{"formula": "MnIrO4", "sg": "I41md, no. 109", "xc": "r2SCAN+U", "local magnetic moment on Mn [Bohr magnetons]": 2.88, "local magnetic moment on Ir [Bohr magnetons]": -0.50}
{"formula": "Ca4BiAsN", "sg": "Cmcm, no. 63", "xc": "r2SCAN+rVV10", "imaginary part of the interband dielectric function at 3 eV": 2.2, "imaginary part of the interband dielectric function at 5 eV": 9.3}
{"formula": "Ca2Rh2Bi", "sg": "C2/c, no. 15", "xc": "r2SCAN", "ΔH_f [eV atom⁻¹]": -0.60}
{"formula": "Sr2LaBiO6", "sg": "R-3, no. 148", "xc": "r2SCAN", "E(VB) − E(VB−1) [eV]": 0.00}
{"formula": "WPd2Pt3", "sg": "P2/m, no. 10", "xc": "r2SCAN", "tungsten 5d density of states at the Fermi energy per eV per tungsten atom": 0.94, "palladium 4d density of states at the Fermi energy per eV per palladium atom": 0.60, "platinum 5d density of states at the Fermi energy per eV per platinum atom": 0.57}
{"formula": "SrMgGa2", "sg": "Pnma, no. 62", "xc": "r2SCAN", "abs(C_Q) for Mg [MHz]": 5.77, "highest NQR transition frequency for Mg [MHz]": 1.55}
{"formula": "Ba8Bi4O3", "sg": "I4/mmm, no. 139", "xc": "r2SCAN+rVV10", "ħω_p (intraband, unscreened) [eV]": 1.86, "minimum unscreened plasma energy over polarizations [eV]": 0.77, "lowest plasmon energy [eV]": 1.20, "width of the transparent region above the plasmon frequency [eV]": 0.67, "total solar absorptance of an opaque surface [%]": 72, "visible light transmittance of a 10 nm film [%]": 65}
{"formula": "CrSnSbO6", "sg": "P42nm, no. 102", "xc": "r2SCAN+U", "antimony 5s occupation number per atom": 0.7, "occupied Sb 5s band centre relative to the VBM [eV]": -8.84, "antimony 5p occupation number per atom": 1.1, "occupied Sb 5p band centre relative to the VBM [eV]": -5.41, "oxygen 2p occupation number per atom": 5.0, "occupied O 2p band centre relative to the VBM [eV]": -3.30}